[FeCl(H2O)5]⁺(aq), octahedral geometry, quintet state by ωB97M-V/SMD//B3LYP-D4 with no outer waters => WBI(Fe–Cl) 0.35, smallest WBI between Fe and a coordinated water molecule 0.13, largest Fe–water Wiberg bond order 0.15
[FeCl(OH)(H2O)4]⁺(aq), oct., spin mult. 6 by ωB97M-V/SMD//B3LYP-D4 with no outer waters => WBI(Fe–Cl) 0.51, Fe-OH bond order (Wiberg) 0.66, smallest WBI between Fe and a coordinated water molecule 0.15, largest Fe–water Wiberg bond order 0.20
[FeCl2(H2O)4]⁺(aq), oct., spin mult. 6 by ωB97M-V/SMD//B3LYP-D4 with no outer waters => WBI(Fe–Cl) 0.58, smallest WBI between Fe and a coordinated water molecule 0.17, largest Fe–water Wiberg bond order 0.22